BaGe2O5 [Cmce], Er on Ba's site, in the growth that favours it most / r²SCAN with HSE06 band edges (remark: further charges may be stable) / formation energy with Fermi level at valence band top (charge +1) -1.27 eV / formation energy with Fermi level at valence band top (charge -1) 6.68 eV
orthorhombic LiTiO(PO₄), (100) surface, terminated by O over O, Ti, O₂P and O / r2SCAN / outer atoms move out from slab middle (O) 0.03 Å
high-temperature clinoenstatite (MgSiO3) [C2/c], O vacancy, site 8f at 0.12 0.25 0.16 / r²SCAN with HSE06 band edges (remark: further charges may be stable) / emission width at 300 K (electron capture at charge +1) 0.84 eV
ordered In₁.₇₅Ga₀.₂₅O₃ (110) [C2/c], terminated by InO₂ over Ga₂O₂, from the bulk band edges / r2SCAN / ionization potential 6.72 eV
layered perovskite BaLa₂In₂O₇, H interstitial / HSE06 / transition level above valence band (+1/-1) 2.90 eV / transition level below conduction band (+1/-1) 1.18 eV
Ti₂O(PO₄)₂ [P1̄], Ga substituting for Ti, Wyckoff 2i, x = 0.14, y = 0.38, z = 0.31, growth conditions giving the defect its lowest formation energy / r²SCAN with HSE06 band edges (remark: further charges may be stable) / formation energy with Fermi level in mid gap 0.57 eV
Cs₃Cr₂Cl₉ (0001) [P6₃/mmc], terminated by Cs over 3 Cl, from the bulk band edges / HSE06 / electron affinity 3.43 eV
CdSiAsP [I2₁2₁2₁], missing P atom / r²SCAN with HSE06 band edges (remark: further charges may be stable) / zero phonon line (electron capture at charge 0) 1.05 eV / relaxation energy (electron capture at charge 0) 0.25 eV / mean phonon energy (electron capture at charge 0) 25 meV / lower bound on the Huang Rhys factor (electron capture at charge 0) 10.0 / classical barrier to nonradiative capture (electron capture at charge 0) 0.61 eV / emission peak if radiative (electron capture at charge 0) 0.79 eV
Mg₂GeO₄ [Imma], Cl substituting for O, atomic position 8i: 0.22, 0.25, 0.0 / r²SCAN with HSE06 band edges (remark: further charges may be stable) / unpaired electrons (charge +1) 0.00 / unpaired electrons (charge 0) 1
GaPoBr [P2₁/c], H interstitial, optimal growth conditions for forming the defect / r²SCAN+rVV10 with HSE06 band edges / formation energy with Fermi level in mid gap 1.82 eV
Ba₈Pd₃Ag [R3̄m] / r²SCAN+rVV10 / exfoliation energy 33.3 meV/Å² / exfoliation energy 208 meV/atom / layer states at Fermi level 0.96 per eV per atom / layer work function 2.38 eV / layer thickness between outermost nuclei 3.35 Å
Sr₂Bi₂O₇ [Imma], Li substituting for Sr, Wyckoff site 4a, x = 0, y = 0, z = 0 / HSE06 (remark: further charges may be stable) / transition level above valence band (+1/-1) 0.85 eV / transition level below conduction band (+1/-1) 0.82 eV
RuSbTe [P21], (100) surface, ending in SbTe over 2 Ru, from the bulk band edges / r2SCAN / electron affinity 4.00 eV
wurtzite InP, missing P atom / r²SCAN+rVV10 with HSE06 band edges (remark: further charges may be stable) / transition level above valence band (+1/-1) 0.91 eV / transition level below conduction band (+1/-1) 0.57 eV
BaSr₃Ir (101) [P2₁], terminated by a half-occupied layer of Sr over Sr and, on the other side, terminated by a half-occupied layer of Sr over Sr and Sr / r²SCAN+rVV10 / mean surface energy 0.52 J/m² / mean tensile surface stress averaged over directions 0.1 N/m
Ti2VO5 [C2/c], (100) surface, ending in half a plane of VO over O / r²SCAN+U / moment within spheres of topmost atoms (V) 2.03 μB